Co3Pt4Cu5 in P3m1, +1.5% uniaxial strain along [11-20], other dimensions held; r2SCAN; total magnetic moment per atom: 0.51 μ_B/atom
NiCo2 in Fd-3m; BEEF-vdW; total magnetic moment per atom: 1.37 μ_B/atom
Fe$_2$PtPd$_3$Ir$_2$ in #47, lattice parameters set to Fe$_2$PtPd$_3$Ni$_2$ values; MS-B86bl; total magnetic moment per atom: 1.02 μ_B/atom
MoRh$_3$Co$_2$ in #187; PBEsol; total magnetic moment per atom: 0.69 μ_B/atom
NaDyO$_2$ in #166; r2SCAN; total magnetic moment per atom: 1.25 μ_B/atom
ScFeC$_2$ in #38, biaxially strained by +0.8% in the (001) plane; LDA; total magnetic moment per atom: 0.17 μ_B/atom
NpTe$_2$ in #129; HSE06; total magnetic moment per atom: 1.34 μ_B/atom
Ag$_2$Sb$_2$MnTe$_6$ in #12; PBEsol; total magnetic moment per atom: 0.31 μ_B/atom
CaMn$_2$P$_2$ in #139, AFM, alternating (110) planes; r2SCAN; total magnetic moment per atom: 0.00 μ_B/atom
HfZr$_2$VN$_4$ in #5, spin-polarized, FM; r2SCAN; total magnetic moment per atom: 0.26 μ_B/atom
MnPt7 in I4/mmm; SOGGA11; total magnetic moment per atom: 0.00 μ_B/atom
K2NiF4-type K$_2$MnF$_4$; rSCAN; total magnetic moment per atom: 0.71 μ_B/atom